Computed values

* TiSnSb in Fddd, relaxed using the r2SCAN functional, a the shortest axis and c the longest: PBEsol + Boltzmann transport with a constant mean free path (remark: the same calculation in r2SCAN missed its lab check; the mean Hall coefficient's sign depends on the scattering that is assumed) low-field ordinary Hall constant at 295 K for a field applied along the a direction (positive if hole-like) 3.83 ×10⁻¹⁰ m³/C, ordinary R_H (B ∥ b, B → 0, 295 K) -3.02 ×10⁻¹⁰ m³/C, ordinary part of the weak-field Hall coefficient at 295 K for H//c (R_H < 0 if electron-like) 2.49 ×10⁻¹⁰ m³/C, directional mean of the ordinary Hall coefficient for ω_cτ ≪ 1 at 295 K (R_H < 0 for electrons) 1.10 ×10⁻¹⁰ m³/C
* amorphous SiO2 with 4.1 OH/nm², reaction O-H* + MoO2Cl2 → O-MoO2Cl* + HCl at a full inhibitor layer of tris(dimethylamino)(methyl)silane (bound by SiMe(NMe2)3 + H* → SiC5H15N2* + C2H7N; 1.4 per nm²), less one molecule per cell,, 10 Pa gas pressure, 1.45 nm² cell: transition-state theory on HSE06-D3(BJ)//r2SCAN+rVV10 (remark: not checked against measurements; one patch of a glass that a learned potential made; the slab has a lower form; with estimated vibrations) log10(net TOF / s⁻¹) at 250 °C, without competing reactions 1.1, log10(net TOF / s⁻¹) at 400 °C, without competing reactions 0.6, log10(net TOF / s⁻¹) at 550 °C, without competing reactions 0.3
* gaseous c-C4H8, name: cyclobutane: ωB97M-V//ωB97X-D3(BJ) C 2p character of the vertically ionized orbital 80 %, H 1s character of the vertically ionized orbital 17 %, root-mean-square orbital radius r_rms of the electron removed by vertical ionization 1.6 angstrom
* rock-salt YAs in Fm-3m, r2SCAN structure: LAK average Fermi velocity 5.65 ×10⁵ m/s